Calculated properties

HfZr$_{2}$Ni (P4/mmm) by SevenNet-0 (machine-learned potential) => lowest optical phonon at the zone centre (negative if imaginary) 66.47 cm⁻¹
β-Sn3N4 (P63/m) by PET-MAD-S 1.6 (machine-learned potential) => lowest optical phonon at the zone centre (negative if imaginary) 41.80 cm⁻¹
Rh$_{5}$Zn (Cmmm) by PET-OMAD-S (machine-learned potential) => lowest optical phonon at the zone centre (negative if imaginary) 136.1 cm⁻¹
Ba$_{4}$Au$_{2}$AsP (P2/m) by DFT-r2SCAN => lowest optical phonon at the zone centre (negative if imaginary) 28.12 cm⁻¹, mean lattice thermal conductivity at 300 K 1.114 W/(m K), mean lattice thermal conductivity at 300 K with a single isotope of each element 1.115 W/(m K)